r2SCAN meta-GGA run on CoGeS (space group P21) finished: gap slope with pressure = 3.8 meV/GPa, computed gap slope with log volume = -0.52 eV, computed least direct gap slope with log volume = -0.86 eV, hydrostatic bulk modulus = 137 GPa
r2SCAN shifted to the HSE06 gap run on Bi2DyLi3S6 (space group C2/m, monoclinic) (remark: 4f levels left out) finished: onset of direct absorption at 1 per μm = 3.15 eV, computed onset above band gap = 0.54 eV, onset of direct absorption at 10 per μm = 3.32 eV, direct absorption at 589 nm = 0.00 per μm, efficiency of an ideal solar cell 0.5 μm thick by direct absorption = 2.9 %
r2SCAN meta-GGA run on Ga2CuPd6 (space group P4_2/mnm, tetragonal) finished: resistivity times mean free path along worst axis = 12.4 ×10⁻¹⁶ Ω m²
r2SCAN meta-GGA run on Al2ZnAu6 (space group Fmmm, orthorhombic) finished: computed band gap with spin-orbit coupling = 0.00 eV
r2SCAN+rVV10 run on CuSr2O2I2 (space group I4/mmm, tetragonal) finished: electron mass (in the ab plane) = 0.75 m_e
r2SCAN meta-GGA run on Y2Cu3Al5 (space group Ibam) finished: volume = 17.5 Å³ per atom
r2SCAN+rVV10 run on NbAgTl2S4 (space group Fddd, orthorhombic) finished: mean electron effective mass = 1.10 electron masses
r2SCAN meta-GGA run on Sn3InIr2Ba2 (space group Cm, monoclinic) finished: absorption of a small sphere in water (400 to 700 nm) = 20 μm²/μm³, absorption of a small sphere in water (700 to 1350 nm) = 7.6 μm²/μm³
r2SCAN meta-GGA run on Ir2La5O12 (space group C2/m, monoclinic) finished: electrons per atom (filled shells, O 2p) = 4.8, band centre from the valence band top (filled shells, O 2p) = -3.39 eV
r2SCAN meta-GGA run on Zn4Ir3Ni (space group I4/mmm, tetragonal) finished: plasma frequency = 6.16 eV, rms Fermi velocity = 6.36 ×10⁵ m/s, resistivity times mean free path = 9.22 ×10⁻¹⁶ Ω m², lowest plasma frequency = 5.51 eV, highest plasma frequency = 6.46 eV, resistivity times mean free path along best axis = 8.38 ×10⁻¹⁶ Ω m²
r2SCAN+rVV10 run on C5H9NO3S (space group P2_12_12_1, orthorhombic) finished: mean Bader basin volume (C) = 6.9 Å³, mean Bader basin volume (H) = 5.0 Å³, mean Bader basin volume (O) = 16.8 Å³, mean Bader basin volume (N) = 13.2 Å³, mean Bader basin volume (S) = 25.8 Å³
r2SCAN meta-GGA run on Au4Rb10Se (space group R-3m, rhombohedral) finished: electrons per atom (filled shells, Rb 4p) = 6.0, band centre from the Fermi level (filled shells, Rb 4p) = -13.27 eV, electrons per atom (filled shells, Au 5d) = 9.9, band centre from the Fermi level (filled shells, Au 5d) = -4.17 eV, electrons per atom (filled shells, Se 4p) = 5.4, band centre from the Fermi level (filled shells, Se 4p) = -2.61 eV
r2SCAN meta-GGA run on MnCo2Al3 (space group P4/mmm) finished: states at the Fermi level = 0.30 per eV per atom
r2SCAN meta-GGA run on Be2CdF6 (space group C2/c, monoclinic) finished: electron mass (at 9° from [10−1]) = 0.72 m_e, electron mass (across that direction) = 0.77 m_e
r2SCAN meta-GGA run on LaIr4In (space group F-43m) finished: field gradient Vzz (La) = 0.00 ×10²¹ V/m², field gradient Vzz (In) = 0.00 ×10²¹ V/m²
r2SCAN meta-GGA run on Mg3Pd2Sn (space group Cmmm) finished: colour CIELAB (L*) = 82, colour CIELAB (a*) = -3, colour CIELAB (b*) = 2, colour CIELAB (C*) = 3
r2SCAN meta-GGA run on Na2HgPb (space group Cmcm) finished: field gradient Vzz (Na) = -0.57 ×10²¹ V/m², field gradient's asymmetry (Na) = 0.64, quadrupole coupling size (Na) = 1.44 MHz, highest NQR line (Na) = 0.769 MHz, field gradient Vzz (Pb) = -32.5 ×10²¹ V/m², field gradient's asymmetry (Pb) = 0.39
r2SCAN meta-GGA run on Zn5Pt2Rh (space group I4/mmm, tetragonal) finished: absorption of a small sphere in water (400 to 700 nm) = 21 μm²/μm³, absorption of a small sphere in water (700 to 1350 nm) = 5.1 μm²/μm³
r2SCAN meta-GGA run on Ni6SbTe2 (space group I4mm, tetragonal) finished: resistivity times mean free path along worst axis = 57.9 ×10⁻¹⁶ Ω m²
r2SCAN meta-GGA run on Y3NiGa5 (space group P-62m) finished: mean interband ε2 from 800 to 2500 nm = 28
r2SCAN+rVV10 run on Na4SiSe4 (space group Pnma, orthorhombic) finished: bulk over shear modulus = 1.83, longitudinal sound speed = 3.51 km/s, transverse sound speed = 1.97 km/s, mean sound speed = 2.20 km/s, Debye temperature = 223 K, minimum lattice thermal conductivity = 0.48 W/(m K)
r2SCAN meta-GGA run on ZnLa2 (space group Cmcm, orthorhombic) finished: plasma frequency = 3.01 eV, rms Fermi velocity = 3.20 ×10⁵ m/s, resistivity times mean free path = 19.1 ×10⁻¹⁶ Ω m², lowest plasma frequency = 2.66 eV, highest plasma frequency = 3.22 eV, resistivity times mean free path along best axis = 16.9 ×10⁻¹⁶ Ω m²
r2SCAN meta-GGA run on NaClO2 (space group C2/c, monoclinic) finished: elastic constant (C46) = -3.7 GPa
r2SCAN + SOC run on SnCaK2Se4 (space group I-42m, tetragonal) finished: r2SCAN gap with the coupling = 2.36 eV